1. elementary step cyclo[CH(CH3)CH2CH2CH2CH2]* → cyclo[C(CH3)CH2CH2CH2CH2]* + H* on the Rh(211) surface: rev-vdW-DF2 (remark: this method missed its lab check) activation energy from the adsorbed reactant 0.36 eV, ETS relative to the gas-phase reactant -0.48 eV
2. elementary step CH3C(CH)OH* → CH3C(CH)O* + H* at the Ni/Si-terminated (111) surface of NiSi: RPBE//rev-vdW-DF2 activation energy from the adsorbed reactant 0.74 eV
3. the reaction Ni(tmeda)* → Ni(CH3N(CH3)CH2CHN(CH3)CH3)* + H* on Al/Ni-terminated NiAl(110), tmeda: tetramethylethylenediamine: optB88-vdW//rev-vdW-DF2 (remark: the same calculation in rev-vdW-DF2 missed its lab check; the barrier may be too low, as DFT didn't follow the whole path) activation energy from the adsorbed reactant 1.22 eV
4. decomposition of surface-bound CH3CHCHC(CH3)O to surface-bound CH3CCHC(CH3)O and hydrogen adatom on Mo(110): r2SCAN+rVV10//rev-vdW-DF2 (remark: the same calculation in rev-vdW-DF2 missed its lab check) activation energy from the adsorbed reactant 0.34 eV, ETS relative to the gas-phase reactant -3.08 eV
5. reaction cyclo[C(CF3)CHC(CF3)OSiHO]* → SiHOC(CF3)(CHC(CF3)(O))* on Ir(211): rev-vdW-DF2 (remark: this method missed its lab check) activation energy from the adsorbed reactant 0.66 eV
6. elementary step CH3N(CH)CH2CH2N(CH3)CH3* → CH3N(CH)CH2CH2N(CH2)CH3* + H* at the Al/Co-terminated (110) surface of CoAl: r2SCAN+rVV10//rev-vdW-DF2 (remark: the same calculation in rev-vdW-DF2 missed its lab check; the slab's lower magnetic state isn't used) activation energy from the adsorbed reactant 0.71 eV
7. elementary step Ti(NH2)* → Ti(NH)* + H* at the N/Ti-terminated (100) surface of TiN: optB88-vdW//rev-vdW-DF2 (remark: the same calculation in rev-vdW-DF2 missed its lab check; the barrier may be too low, as DFT didn't follow the whole path) activation energy from the adsorbed reactant 0.86 eV
8. the reaction CH3NC(CH2)O* → CH3NC(CH)O* + H* on Ru(10-11): r2SCAN+rVV10//rev-vdW-DF2 (remark: the same calculation in rev-vdW-DF2 missed its lab check) activation energy from the adsorbed reactant 0.54 eV
9. decomposition of surface-bound CCCHO to surface-bound CCCO and hydrogen adatom on Cu(111): r2SCAN+rVV10//rev-vdW-DF2 (remark: the same calculation in rev-vdW-DF2 missed its lab check) activation energy from the adsorbed reactant 1.25 eV
10. CH3O* dissociation to HCHO* + H* over Si-terminated HfSi(210) (lattice constants b < c < a): rev-vdW-DF2 (remark: this method missed its lab check) activation energy from the adsorbed reactant 1.40 eV
11. the reaction SiCl2F* → SiCl2* + F* on Si-terminated IrSi(011) (axes b < a < c): r2SCAN+rVV10//rev-vdW-DF2 (remark: the same calculation in rev-vdW-DF2 missed its lab check) activation energy from the adsorbed reactant 0.33 eV
12. fragmentation of surface-bound CCN into surface-bound CN and a carbon adatom on the silicon-terminated (011) face of MnP-type RhSi (axes chosen so that b < a < c): optB88-vdW//rev-vdW-DF2 (remark: the same calculation in rev-vdW-DF2 missed its lab check) activation energy from the adsorbed reactant 1.91 eV
13. splitting of chemisorbed CO2 into adsorbed CO and an oxygen adatom on Al-terminated RuAl(100): optB88-vdW//rev-vdW-DF2 (remark: the same calculation in rev-vdW-DF2 missed its lab check) activation energy from the adsorbed reactant 0.84 eV, ETS relative to the gas-phase reactant -0.84 eV
14. reaction CpH* → (Cp)* + H* on Al-terminated θ-CuAl2(001): RPBE//rev-vdW-DF2 activation energy from the adsorbed reactant 1.04 eV, ETS relative to the gas-phase reactant 0.43 eV
15. splitting of chemisorbed AlFI into adsorbed AlI and a fluorine adatom on Al-terminated Al3Ta(110): r2SCAN+rVV10//rev-vdW-DF2 (remark: the same calculation in rev-vdW-DF2 missed its lab check) activation energy from the adsorbed reactant 0.75 eV
16. the reaction W(CH3NCH2)(N(CH3)2)* → W(N(CH3)2)* + CH3NCH2* on Si-terminated tetragonal WSi2(112): RPBE//rev-vdW-DF2 (remark: a much lower path may exist; an earlier saddle may be higher) activation energy from the adsorbed reactant 1.03 eV
17. decomposition of surface-bound HCN to surface-bound CH and nitrogen adatom on W(110): RPBE//rev-vdW-DF2 activation energy from the adsorbed reactant 0.98 eV, ETS relative to the gas-phase reactant -1.89 eV
18. elementary step CH2CHCH* → CH2CHC* + H* at the Co/Si-terminated (100) surface of CoSi: RPBE//rev-vdW-DF2 activation energy from the adsorbed reactant 1.10 eV
19. CH2CHCHN(CH2)CH2* → CH2NCH2* + CH2CHCH* on Si-terminated NiSi2(111): RPBE//rev-vdW-DF2 activation energy from the adsorbed reactant 1.33 eV
20. reaction HCl* → Cl* + H* on Si-terminated tetragonal MoSi2(112) precovered with 3.2 CH per nm², A = 1.24 nm²: RPBE//rev-vdW-DF2 activation energy from the adsorbed reactant 0.07 eV, reverse activation barrier from the separately adsorbed products 2.13 eV, change in transition-state energy from the clean surface, with both energies relative to the gas -0.21 eV
21. reaction iPr-amd* → CH3CH(CH2)NC(CH3)NCH(CH3)CH3* + H* on Co(0001), iPr-amd: N,N'-diisopropylacetamidinate: RPBE//rev-vdW-DF2 activation energy from the adsorbed reactant 1.31 eV
22. formation of Al(CH3CH(CH2)CH3)I* and CH3CH(CH2)CH3* from Al(CH3CH(CH2)CH3)2I* on the Al-terminated (110) facet of γ-phase TiAl: RPBE//rev-vdW-DF2 activation energy from the adsorbed reactant 0.00 eV, ETS relative to the gas-phase reactant -0.07 eV
23. elementary step *SiHBr2 → *SiBr2 + *H on the Si/Ti-terminated (131) facet of TiSi2 (C54 structure, a < b < c): optB88-vdW//rev-vdW-DF2 (remark: the same calculation in rev-vdW-DF2 missed its lab check; a reactant or product has no intact minimum) activation energy from the adsorbed reactant 0.82 eV
24. breakdown of COH already adsorbed on Si-terminated TaSi2(10-12) into OH* and adsorbed C: RPBE//rev-vdW-DF2 activation energy from the adsorbed reactant 0.69 eV